When chalcopyrite LiInSe2 is calculated with DFT (PBEsol) (remark: without LO-TO splitting), the highest Γ-point phonon frequency is 351 1/cm.
When InGaPBi (P3m1) is calculated with AM05 (remark: without LO-TO splitting), the highest Γ-point phonon frequency is 317 1/cm.
We ran MACE-MPA-0 (machine-learned potential) on Na2ScO6Cl (R-3) (remark: without LO-TO splitting) and found that its highest Γ-point phonon frequency is 613 1/cm.
When ordered In0.75Al0.25Bi (R3m) is calculated with PET-OMAD-S (machine-learned potential) (remark: without LO-TO splitting), the highest Γ-point phonon frequency is 267 1/cm.
We ran MACE-MPA-0 (machine-learned potential) on PtNiCu6 (P4/mmm) (remark: without LO-TO splitting) and found that its highest Γ-point phonon frequency is 234 1/cm.
When Ni2AuIn (P4/mmm) is calculated with DFT (r2SCAN) (remark: without LO-TO splitting), the highest Γ-point phonon frequency is 222 1/cm.
We ran hybrid DFT (HSE06) on Rb2PdF3Cl (Amm2) (remark: without LO-TO splitting) and found that its highest Γ-point phonon frequency is 510 1/cm.
We ran DFT (r2SCAN) on Li2CdSnS4 (I-42m) (-3% biaxial strain in the (001) plane) (remark: without LO-TO splitting) and found that its highest Γ-point phonon frequency is 377 1/cm.
When Li3TaO4 (C2/m) (+2% biaxial strain in the (001) plane) is calculated with DFT (PBEsol) (remark: without LO-TO splitting), the highest Γ-point phonon frequency is 745 1/cm.
We ran DFT (PBEsol) on CaMg2P2 (P-3m1) (-1.2% uniaxial strain along [0001]) (remark: without LO-TO splitting) and found that its highest Γ-point phonon frequency is 327 1/cm.
When Au2PSe4 (I-42m) is calculated with DFT (PBEsol) (remark: without LO-TO splitting), the highest Γ-point phonon frequency is 370 1/cm.
We ran CHGNet 0.3.0 (machine-learned potential) on VPt (P2_1/m) (remark: without LO-TO splitting) and found that its highest Γ-point phonon frequency is 208 1/cm.